Simulation summary

formula; system; method; remark; result
clean (110)-oriented NiAl surface; "surface Ni atom (bonded to 6 Al and 3 Ni, and to 2 C of the adsorbate; level with the adsorbate-free surface's top heavy atom) beside intact adsorbed thiophene, 1.08 nm⁻² coverage"; r2SCAN on r2SCAN+rVV10 geometries; -; "ground-state Bader charge of Ni -1.19 e; Ni Bader charge (core-hole state, incl. hole charge) -0.58 e"
bare Pnma-NiSi(010) (shortest cell edge along b); "surface Ni atom (bonded to 4 Si, and to F of the adsorbate; 0.1 Å above the adsorbate-free surface's top heavy atom) beside intact adsorbed WF6, 0.89 nm⁻² coverage"; r2SCAN on r2SCAN+rVV10 geometries; "the thin slab distorts; the surface is metastable, as it has a lower form; partly dissociated, with a bond stretched by over 18%; at best metastable, as a reacted form is lower"; "ground-state Bader charge of Ni -0.33 e; Ni Bader charge (core-hole state, incl. hole charge) 0.05 e"
one Ni adatom on freestanding perfect 1H-MoS2 monolayer with the in-plane lattice expanded by 4% biaxially; at the relaxed adatom position; r2SCAN+rVV10; -; "net Bader charge of Ni 0.42 e; Hirshfeld atomic spin moment, Ni 0.00 Bohr magnetons; total spin magnetic moment 0 Bohr magnetons; shortest Ni-S distance 2.13 angstrom; shortest Ni-Mo distance 2.48 angstrom"